Calculated properties

r²SCAN run on SnGeSiO₆ [No. 149], biaxial ε_∥ = -1.5%, (0001) plane finished: ε_s = 11.1
GGA-PBEsol run on NbN [No. 109], biaxial ε_∥ = +1.2%, (001) plane (remark: doubtful) finished: ε_s = 29.1